Simulation summary

Compound; Space group; Case; Functional; Remark; Isotropic hyperfine parameter a for ²⁷Al [MHz]; Axial part b of the aluminum-27 hyperfine interaction (A∥ = A_iso + 2b) [MHz]
w-AlN; -; Zn_Al-Hf_Al pair, charge +1, spin 1/2, about Cs symmetry, nucleus: Al with 4 N at 1.87 to 1.90 Å, 1.9 Å from the atom with the most spin, mean of 2 alike; DD-PBE0 on HSE06 geometries; the isotropic part lacks core polarization; -23.6; 0.98
α-Al2O3; R-3c, No. 167; vanadium dopant on an Al site, charge +1, spin 1/2, about C1 symmetry, nucleus: Al with 6 O at 1.83 to 2.00 Å, 2.83 Å from the atom with the most spin; DD-PBE0 on HSE06 geometries; the isotropic part lacks core polarization; 12.4; 1.15